transition-state theory on rev-vdW-DF2//r2SCAN+rVV10 predicts that the reaction [C2H3O2]* + MoOF4 → F* + [C2H3O2]MoOF3* at a full inhibitor layer of acetic acid (bound by AcOH → C2H3O2* + ½ H2; 5.6 per nm²) on clean TiN(100) surface (1.78 nm² supercell, gas pressure 10 Pa) (remark: not checked against measurements; each molecule is taken to wait as the bound ion; its electronic state is in doubt; the adsorbed precursor is ionized, so this holds only at about one per cell; with estimated vibrations) has an activation energy of the reaction from the adsorbed state, from the local Arrhenius slope at 400 °C of 0.72 eV, a log10 of the first-order rate constant for reaction of the adsorbed species, in s⁻¹, at 400 °C of 5.4 and a log10 of the site-normalised forward rate (s⁻¹) at 400 °C, reverse step neglected of 0.5.